At the rev-vdW-DF2 level, Cu(hfac)(cod) adsorbed on Al-terminated θ-CuAl2(001) (cod: 1,5-cyclooctadiene, hfac: hexafluoroacetylacetonate) (remark: a bond is so stretched that an adsorbate may be little more than its pieces; some starts fell apart, so it may be short-lived) shows a shortest bond from adsorbate Cu to surface Al of 2.45 Å, a shortest bond from adsorbate O to surface Al of 1.82 Å, a shortest bond from adsorbate C to surface Al of 2.11 Å, a longest Cu-C bond length within the adsorbate of 2.28 Å, a longest C-C bond length within the adsorbate of 1.55 Å and a longest O-C bond length within the adsorbate of 1.50 Å.